Se1 Te1 Zr1 [Cm] / MACE-MPA-0 (machine-learned potential) / bulk modulus: 44 GPa
Ge1 Mn4 Rh4 Ru4 Si3 [P$\bar{4}$3m] / PET-OMat-S (machine-learned potential) / bulk modulus: 214 GPa
Bi1 Si1 Te3 [P$\bar{3}$1m] / LDA / bulk modulus: 27 GPa
Zr6RuTeSe [P-6] / GGA-PBEsol / bulk modulus: 129 GPa